Simulation summary

* monoclinic BaAu2GeSe2S2 (C2, monoclinic), 197Au Mössbauer spectrum: r²SCAN+rVV10 ΔEQ(Au) -4.51 mm/s, gold electric field gradient (Vzz) -42.5 ×10²¹ V/m², quadrupole asymmetry parameter for gold 0.06
* BaSrAuGeSi2 (Fmmm), 197Au Mössbauer spectrum: r²SCAN ΔEQ(Au) 4.05 mm/s, gold electric field gradient (Vzz) 35.7 ×10²¹ V/m², quadrupole asymmetry parameter for gold 0.65
* tetragonal SrAu2S2 (I4_1/amd, tetragonal), 197Au Mössbauer spectrum: r²SCAN+rVV10 ΔEQ(Au) -5.23 mm/s, gold electric field gradient (Vzz) -48.4 ×10²¹ V/m², quadrupole asymmetry parameter for gold 0.34
* RbNa2AuO2 (Pnnm), 197Au Mössbauer spectrum: r²SCAN ΔEQ(Au) -5.94 mm/s, gold electric field gradient (Vzz) -56.0 ×10²¹ V/m², quadrupole asymmetry parameter for gold 0.00
* hexagonal Ca2Au3Ga6 (P-62m, hexagonal), 197Au Mössbauer spectrum: r²SCAN ΔEQ(Au) -1.53 mm/s, gold electric field gradient (Vzz) -13.7 ×10²¹ V/m², quadrupole asymmetry parameter for gold 0.56
* hexagonal Y3Mg3IrPd2 (P-62m, hexagonal), 193Ir Mössbauer spectrum: r²SCAN ΔEQ(Ir) 1.15 mm/s, iridium electric field gradient (Vzz) 7.43 ×10²¹ V/m², quadrupole asymmetry parameter for iridium 0.00
* tetragonal WNiRhIr (I-4m2, tetragonal), 193Ir Mössbauer spectrum: r²SCAN ΔEQ(Ir) 0.25 mm/s, iridium electric field gradient (Vzz) 1.60 ×10²¹ V/m², quadrupole asymmetry parameter for iridium 0.00
* orthorhombic HfTi2Ir2In3 (Amm2, orthorhombic), 193Ir Mössbauer spectrum: r²SCAN ΔEQ(Ir) 2.38 mm/s, iridium electric field gradient (Vzz) 15.2 ×10²¹ V/m², quadrupole asymmetry parameter for iridium 0.34
* Hf6IrSb2 (P-62m), 193Ir Mössbauer spectrum: r²SCAN ΔEQ(Ir) 6.42 mm/s, iridium electric field gradient (Vzz) 41.6 ×10²¹ V/m², quadrupole asymmetry parameter for iridium 0.00
* RbAuTe (P63/mmc), 197Au Mössbauer spectrum: r²SCAN+rVV10 ΔEQ(Au) 4.26 mm/s, gold electric field gradient (Vzz) 40.1 ×10²¹ V/m², quadrupole asymmetry parameter for gold 0.00
* monoclinic Au2VBr6 (C2/c, monoclinic), 197Au Mössbauer spectrum: r²SCAN+rVV10 ΔEQ(Au) -3.11 mm/s, gold electric field gradient (Vzz) -28.9 ×10²¹ V/m², quadrupole asymmetry parameter for gold 0.29
* orthorhombic BaSrAuGe2Si (Fmmm, orthorhombic), 197Au Mössbauer spectrum: r²SCAN ΔEQ(Au) 3.58 mm/s, gold electric field gradient (Vzz) 33.3 ×10²¹ V/m², quadrupole asymmetry parameter for gold 0.31
* tetragonal Pr5Ir4Sn10 (P4/mbm, tetragonal), 193Ir Mössbauer spectrum: r²SCAN ΔEQ(Ir) 1.41 mm/s, iridium electric field gradient (Vzz) 8.49 ×10²¹ V/m², quadrupole asymmetry parameter for iridium 0.71
* orthorhombic Ba2RhAu (Amm2, orthorhombic), 197Au Mössbauer spectrum: r²SCAN ΔEQ(Au) 3.28 mm/s, gold electric field gradient (Vzz) 27.6 ×10²¹ V/m², quadrupole asymmetry parameter for gold 0.87
* triclinic BaIr2F12 (P-1, triclinic), 193Ir Mössbauer spectrum: r²SCAN+rVV10 ΔEQ(Ir) 6.38 mm/s, iridium electric field gradient (Vzz) 41.4 ×10²¹ V/m², quadrupole asymmetry parameter for iridium 0.06
* orthorhombic ScIrSn2 (Cmcm, orthorhombic), 193Ir Mössbauer spectrum: r²SCAN ΔEQ(Ir) 1.98 mm/s, iridium electric field gradient (Vzz) 12.6 ×10²¹ V/m², quadrupole asymmetry parameter for iridium 0.35
* tetragonal NiIr2Ga3 (P4/mmm, tetragonal), 193Ir Mössbauer spectrum: r²SCAN ΔEQ(Ir) 0.88 mm/s, iridium electric field gradient (Vzz) 5.73 ×10²¹ V/m², quadrupole asymmetry parameter for iridium 0.00
* hexagonal Zr3Rh2IrAl3 (P-62m, hexagonal), 193Ir Mössbauer spectrum: r²SCAN ΔEQ(Ir) 3.24 mm/s, iridium electric field gradient (Vzz) 21.0 ×10²¹ V/m², quadrupole asymmetry parameter for iridium 0.00
* tetragonal BaAu2Bi2 (I4/mmm, tetragonal), 197Au Mössbauer spectrum: r²SCAN+rVV10 ΔEQ(Au) -2.59 mm/s, gold electric field gradient (Vzz) -24.5 ×10²¹ V/m², quadrupole asymmetry parameter for gold 0.00
* monoclinic ZnNiAu2O6 (C2/c, monoclinic), 197Au Mössbauer spectrum: r²SCAN ΔEQ(Au) 0.77 mm/s, gold electric field gradient (Vzz) 6.92 ×10²¹ V/m², quadrupole asymmetry parameter for gold 0.53
* monoclinic Mg2AgAu2 (C2/m, monoclinic), 197Au Mössbauer spectrum: r²SCAN ΔEQ(Au) 0.41 mm/s, gold electric field gradient (Vzz) 3.56 ×10²¹ V/m², quadrupole asymmetry parameter for gold 0.75
* monoclinic Ba7IrAu3 (Cm, monoclinic), 193Ir Mössbauer spectrum: r²SCAN ΔEQ(Ir) 1.16 mm/s, iridium electric field gradient (Vzz) 6.51 ×10²¹ V/m², quadrupole asymmetry parameter for iridium 0.99
* tetragonal Fe4Au (I4/m, tetragonal), 197Au Mössbauer spectrum: r²SCAN ΔEQ(Au) 1.76 mm/s, gold electric field gradient (Vzz) 16.6 ×10²¹ V/m², quadrupole asymmetry parameter for gold 0.00
* tetragonal SrIrAl4Si2 (P4/mmm, tetragonal), 193Ir Mössbauer spectrum: r²SCAN ΔEQ(Ir) -1.17 mm/s, iridium electric field gradient (Vzz) -7.56 ×10²¹ V/m², quadrupole asymmetry parameter for iridium 0.00
* trigonal Au6GeBi2 (P-3m1, trigonal), 197Au Mössbauer spectrum: r²SCAN ΔEQ(Au) -0.76 mm/s, gold electric field gradient (Vzz) -7.13 ×10²¹ V/m², quadrupole asymmetry parameter for gold 0.25
* orthorhombic Zr3AuAl3 (Cmcm, orthorhombic), 197Au Mössbauer spectrum: r²SCAN ΔEQ(Au) -0.70 mm/s, gold electric field gradient (Vzz) -6.51 ×10²¹ V/m², quadrupole asymmetry parameter for gold 0.29
* triclinic C14H13AuCl2N4O2 (P-1, triclinic), 197Au Mössbauer spectrum: r²SCAN+rVV10 ΔEQ(Au) -1.32 mm/s, gold electric field gradient (Vzz) -11.1 ×10²¹ V/m², quadrupole asymmetry parameter for gold 0.89
* orthorhombic Ir2AuZn4 (Cmmm, orthorhombic), 193Ir Mössbauer spectrum: r²SCAN ΔEQ(Ir) -2.66 mm/s, iridium electric field gradient (Vzz) -17.3 ×10²¹ V/m², quadrupole asymmetry parameter for iridium 0.06
* Hf2TaAu (P4/mmm), 197Au Mössbauer spectrum: r²SCAN ΔEQ(Au) -2.59 mm/s, gold electric field gradient (Vzz) -24.5 ×10²¹ V/m², quadrupole asymmetry parameter for gold 0.00
* hexagonal Y3Mg3PtCuAu (P-6, hexagonal), 197Au Mössbauer spectrum: r²SCAN ΔEQ(Au) 2.06 mm/s, gold electric field gradient (Vzz) 19.4 ×10²¹ V/m², quadrupole asymmetry parameter for gold 0.00
* orthorhombic NbIrZn (Cmcm, orthorhombic), 193Ir Mössbauer spectrum: r²SCAN ΔEQ(Ir) -1.80 mm/s, iridium electric field gradient (Vzz) -10.2 ×10²¹ V/m², quadrupole asymmetry parameter for iridium 0.95
* MgIr2Al2 (P4/mbm), 193Ir Mössbauer spectrum: r²SCAN ΔEQ(Ir) -5.12 mm/s, iridium electric field gradient (Vzz) -33.0 ×10²¹ V/m², quadrupole asymmetry parameter for iridium 0.17